PBEsol run on Ta2O5 [Pbam] finished: ΔE relative to C2/m = -37.59 meV per atom
PBEsol run on cubic TaBiBa2O6 (remark: doubtful: it includes the strain energy of another functional's geometry) finished: ΔE relative to C2/m = 22.85 meV per atom
PET-OMat-S (machine-learned potential) run on Al3Ti [Pmm2] finished: ΔE relative to C2/m = -85.90 meV per atom
PBE+D3(BJ)+SOC run on tetradymite-type Sb2SeTe2 [R-3m] (remark: doubtful: it includes the strain energy of another functional's geometry) finished: ΔE relative to C2/m = -47.81 meV per atom